DFT results

| Compound | Case | Method | Remark | ¹⁷⁷Hf Fermi contact hyperfine interaction [MHz] | ¹⁷⁷Hf dipolar HFC A_dip (A∥ = A_iso + 2A_dip) [MHz] |
|---|---|---|---|---|---|
| m-HfO2 | Sn-vacancy pair (Sn(Hf)–V(O)), charge +1, spin 1/2, on the O site with 3 Hf at a mean 2.08 Å, about C1 symmetry, nucleus: Hf with 6 O at 2.01 to 2.21 Å, 3.38 Å from the atom with the most spin | PBEsol on HSE06 geometries | this charge is never the stable one; the isotropic part lacks core polarization | 17.5 | 1.53 |